Simulation summary

r2SCAN on HSE06 geometries predicts that the Mg-H pair (Mg$_\text{Si}$–H$_\text{i}$) in 4H-SiC (#186) (4H polytype, charge 0, spin 1/2, on the quasi-cubic site of Si, about C1 symmetry, nucleus: C with 3 Si at 1.85 to 1.87 Å and 1 Mg at 2.07 Å, with the most spin) (remark: in a test radical the isotropic part was over 25% off the all-electron value) has an isotropic ¹³C hyperfine coupling a of 63.3 MHz and an axial ¹³C hyperfine coupling b (A∥ = a + 2b) of 40.6 MHz. DD-PBE0 on HSE06 geometries gives the C-C pair (C$_\text{i}$–C$_\text{i}$) in diamond (C) (charge +1, spin 1/2, about C2h symmetry, nucleus: C with 3 C at 1.33 to 1.35 Å, part of the defect and with the most spin, mean of 2 alike) an isotropic ¹³C hyperfine coupling a of 16.6 MHz, an axial ¹³C hyperfine coupling b (A∥ = a + 2b) of 35.8 MHz and a net spin on the atom (in its Voronoi cell) of 0.290 electrons.